We ran DFT-HSE06 on WZnAl2 (I-4m2) and found that its shear modulus (Hill average) is 116.1 GPa, its Young's modulus (Hill average) is 279.8 GPa, its elastic constant C11 is 282.6 GPa, its elastic constant C12 is 130.1 GPa, its elastic constant C13 is 69.83 GPa and its elastic constant C33 is 317.9 GPa.
When NbRhSi (F-43m) is calculated with PET-OMAD-S (machine-learned potential), the shear modulus (Hill average) is 83.85 GPa, the Young's modulus (Hill average) is 218.4 GPa, the elastic constant C11 is 277.8 GPa, the elastic constant C12 is 137.1 GPa, the elastic constant C44 is 94.26 GPa and the Poisson's ratio (Hill average) is 0.302.
We ran DFT (LDA) on CuAgHgSnSe4 (I-4) and found that its shear modulus (Hill average) is 18.53 GPa, its Young's modulus (Hill average) is 50.64 GPa, its highest zone-centre vibration of the computed cell is 225.3 cm⁻¹, its energy of mixing from Cu2HgSnSe4 and Ag2HgSnSe4 in the I-42m structure is -3.347 meV/atom, its Poisson's ratio (Hill average) is 0.367 and its longitudinal speed of sound in a polycrystal is 3.628 km/s.
We ran PET-OMAD-S (machine-learned potential) on ScSbO4 (P2_1/c) and found that its shear modulus (Hill average) is 90.60 GPa, its Young's modulus (Hill average) is 232.3 GPa, its Poisson's ratio (Hill average) is 0.282, its longitudinal speed of sound in a polycrystal is 7.452 km/s, its transverse speed of sound in a polycrystal is 4.105 km/s and its elastic Debye temperature is 597.0 K.
When SrFe2F6 (P-31m) is calculated with PET-OMat-S (machine-learned potential) (remark: doubtful: it relaxed to a cell whose proportions differ from the given one's by over 8%), the shear modulus (Hill average) is 20.46 GPa, the Young's modulus (Hill average) is 55.32 GPa, the elastic constant C11 is 89.85 GPa, the elastic constant C12 is 55.94 GPa, the elastic constant C13 is 51.00 GPa and the elastic constant C33 is 70.53 GPa.
We ran SevenNet-0 (machine-learned potential) on ScCo4Au (F-43m) and found that its shear modulus (Hill average) is 44.36 GPa, its Young's modulus (Hill average) is 122.4 GPa, its elastic constant C11 is 223.3 GPa, its elastic constant C12 is 143.0 GPa, its elastic constant C44 is 47.40 GPa and its Poisson's ratio (Hill average) is 0.380.
We ran PET-OMAD-S (machine-learned potential) on ZrHfO4 (I4_1/a) and found that its shear modulus (Hill average) is 76.66 GPa, its Young's modulus (Hill average) is 201.7 GPa, its elastic constant C11 is 458.4 GPa, its elastic constant C12 is 120.5 GPa, its elastic constant C13 is 61.08 GPa and its elastic constant C33 is 293.4 GPa.
When KPdO6Br (P312) is calculated with DFT (LDA), the shear modulus (Hill average) is 33.32 GPa, the Young's modulus (Hill average) is 86.08 GPa, the elastic constant C11 is 194.7 GPa, the elastic constant C12 is 92.54 GPa and the elastic constant C13 is 27.93 GPa.
We ran MACE-MPA-0 (machine-learned potential) on MgLaNO (P4/mmm) and found that its shear modulus (Hill average) is 58.62 GPa, its Young's modulus (Hill average) is 147.1 GPa, its elastic constant C11 is 181.9 GPa, its elastic constant C12 is 56.41 GPa, its elastic constant C13 is 57.13 GPa and its elastic constant C33 is 193.9 GPa.
When CaNi2Al (R-3m) is calculated with PET-OMat-S (machine-learned potential), the shear modulus (Hill average) is 30.47 GPa, the Young's modulus (Hill average) is 78.63 GPa, the elastic constant C11 is 151.3 GPa, the elastic constant C12 is 63.55 GPa, the elastic constant C13 is 25.17 GPa and the elastic constant C33 is 78.02 GPa.
We ran PET-OMat-S (machine-learned potential) on Cd4ZnSe2Te3 (Imm2) and found that its shear modulus (Hill average) is 15.68 GPa, its Young's modulus (Hill average) is 41.56 GPa, its Poisson's ratio (Hill average) is 0.325, its longitudinal speed of sound in a polycrystal is 3.339 km/s, its transverse speed of sound in a polycrystal is 1.700 km/s and its elastic Debye temperature is 178.1 K.
When In2Ga4Sb5P (Cm) is calculated with PET-OMAD-S (machine-learned potential), the shear modulus (Hill average) is 22.41 GPa, the Young's modulus (Hill average) is 58.26 GPa, the highest zone-centre vibration of the computed cell is 319.9 cm⁻¹, the energy of mixing from InGa2P3 and InGa2Sb3 in the Cmc21 structure is 24.61 meV/atom, the Poisson's ratio (Hill average) is 0.300 and the Vickers hardness (empirical estimate) is 3.384 GPa.
We ran DFT-PBEsol on Hg3Se2Te (Imm2) and found that its shear modulus (Hill average) is 14.06 GPa, its Young's modulus (Hill average) is 38.43 GPa, its Poisson's ratio (Hill average) is 0.366, its longitudinal speed of sound in a polycrystal is 2.884 km/s, its transverse speed of sound in a polycrystal is 1.325 km/s and its elastic Debye temperature is 142.0 K.
When YCuZnAl2 (I4mm) is calculated with MACE-MPA-0 (machine-learned potential), the shear modulus (Hill average) is 45.62 GPa, the Young's modulus (Hill average) is 116.5 GPa, the elastic constant C11 is 130.9 GPa, the elastic constant C12 is 57.01 GPa, the elastic constant C13 is 69.95 GPa and the elastic constant C33 is 129.7 GPa.
We ran SevenNet-0 (machine-learned potential) on La2AlInO6 (R-3) (remark: doubtful: the cell is unstable against strain in DFT) and found that its shear modulus (Hill average) is 49.80 GPa, its Young's modulus (Hill average) is 134.4 GPa, its Poisson's ratio (Hill average) is 0.349, its longitudinal speed of sound in a polycrystal is 5.663 km/s, its transverse speed of sound in a polycrystal is 2.728 km/s and its elastic Debye temperature is 390.4 K.
We ran MACE-MPA-0 (machine-learned potential) on Y6Si3Te2S (C2/m) and found that its shear modulus (Hill average) is 40.56 GPa, its Young's modulus (Hill average) is 100.9 GPa, its highest zone-centre vibration of the computed cell is 262.4 cm⁻¹, its energy of mixing from Y2SiTe and Y2SiS in the P4/mmm structure is 4.149 meV/atom, its Poisson's ratio (Hill average) is 0.243 and its longitudinal speed of sound in a polycrystal is 4.965 km/s.
When Al5N3O3 (Pmm2) is calculated with SevenNet-0 (machine-learned potential), the shear modulus (Hill average) is 57.54 GPa, the Young's modulus (Hill average) is 149.8 GPa, the Poisson's ratio (Hill average) is 0.301, the longitudinal speed of sound in a polycrystal is 8.344 km/s, the transverse speed of sound in a polycrystal is 4.450 km/s and the elastic Debye temperature is 652.2 K.
We ran MACE-MPA-0 (machine-learned potential) on Ta3Nb3Pt2 (Pmm2) and found that its shear modulus (Hill average) is 91.83 GPa, its Young's modulus (Hill average) is 243.2 GPa, its Poisson's ratio (Hill average) is 0.324, its longitudinal speed of sound in a polycrystal is 4.932 km/s, its transverse speed of sound in a polycrystal is 2.516 km/s and its elastic Debye temperature is 324.3 K.
When Ti3NbCu2 (P4/mmm) is calculated with PET-OMat-S (machine-learned potential), the shear modulus (Hill average) is 22.84 GPa, the Young's modulus (Hill average) is 64.49 GPa, the elastic constant C11 is 137.9 GPa, the elastic constant C12 is 133.4 GPa, the elastic constant C13 is 102.7 GPa and the elastic constant C33 is 147.2 GPa.
When IrRhZnGa (F-43m) is calculated with MACE-MPA-0 (machine-learned potential), the shear modulus (Hill average) is 81.65 GPa, the Young's modulus (Hill average) is 215.2 GPa, the elastic constant C11 is 277.9 GPa, the elastic constant C12 is 156.0 GPa, the elastic constant C44 is 99.29 GPa and the Poisson's ratio (Hill average) is 0.318.
When Sr2RuN2 (I4/mmm) is calculated with DFT-PBEsol, the shear modulus (Hill average) is 35.68 GPa, the Young's modulus (Hill average) is 92.12 GPa, the elastic constant C11 is 96.90 GPa, the elastic constant C12 is 60.85 GPa, the elastic constant C13 is 43.85 GPa and the elastic constant C33 is 183.2 GPa.
When Hf6NiGa2 (P-62m) is calculated with PET-OMat-S (machine-learned potential), the shear modulus (Hill average) is 50.44 GPa, the Young's modulus (Hill average) is 132.0 GPa, the elastic constant C11 is 184.4 GPa, the elastic constant C12 is 76.86 GPa, the elastic constant C13 is 95.93 GPa and the elastic constant C33 is 132.4 GPa.
We ran vdW-DF2 on HgZn3O4 (P-4m2) and found that its shear modulus (Hill average) is 28.21 GPa, its Young's modulus (Hill average) is 77.58 GPa, its elastic constant C11 is 157.3 GPa, its elastic constant C12 is 53.40 GPa, its elastic constant C13 is 93.62 GPa and its elastic constant C33 is 137.6 GPa.
When Y2CuTe (R3m) is calculated with PET-OMat-S (machine-learned potential), the shear modulus (Hill average) is 24.62 GPa, the Young's modulus (Hill average) is 64.77 GPa, the elastic constant C11 is 79.45 GPa, the elastic constant C12 is 41.89 GPa, the elastic constant C13 is 47.83 GPa and the elastic constant C33 is 95.20 GPa.